With r2SCAN, we obtain for LaScAl2O6 (space group No. 44) (-0.8% biaxial strain in the (001) plane) a harmonic mean of the directional hole effective masses of 1.088 mₑ, an E_strained − E_unstrained of 1.844 meV atom⁻¹ and a ⟨σ_∥⟩ (tension positive) of -3.322 GPa.
Calculations on C20H10N4O2 (space group P-1) (at 3 GPa) with SG4 yield a harmonic mean of the directional hole effective masses of 2.482 mₑ.